First-principles data

formula	case	theory	remark	result
third transition state in the aqueous oxidation of the Si-Si bond of Si(OH)3-SiH(SiH3)2 (a cluster model of silicon) by H2O2	3 further explicit waters, etchant at 1 mol/L, multistep oxidation; at this point: Si-O forms, Si-Si breaks, O-O breaks and 2 H transfers	ωB97M-V/SMD//B3LYP-D4	-	WBI(Si–Si_leaving) 0.62; q_IAO(central Si) 1.65 e; leaving-silicon IAO charge -0.01 e
polar orthorhombic (Pca21) ZrO2 with Se on 3.12% of the anion sites	crossing pathway (O through the cation planes, via Pbcm), uniform ferroelectric switching in a Zr32O62Se2 supercell at zero stress	DFT (PBEsol)	the same calculation in r2SCAN+rVV10 missed its lab check; real films switch at far lower fields	forward intrinsic coercive field (maximum-slope estimate from the switching path) 10.4 MV/cm; intrinsic coercive field for backward switching, from the steepest slope of the energy path 10.4 MV/cm